DFT results

Crystal  Space group  Functional  Lowest Γ-point phonon frequency excluding acoustic modes (imaginary reported as negative) [cm^-1]
Sr2HfPbO6  Fm-3m  revPBE  -173.6